DFT results

We ran rev-vdW-DF2 on Si in place of one Ni atom in the top plane of the ferromagnetic Ni(100) surface and found that its vertical position of Si above the clean surface's outermost atoms is -0.05 Å, its Si displacement from the ideal lattice site is 0.05 Å, its minimum Si–Ni interatomic distance is 2.41 Å, its AIM atomic charge q_Si is 0.35 e, its change in the slab's magnetic moment is -2.4 μB and its maximum host-atom displacement Δr_max is 0.07 Å.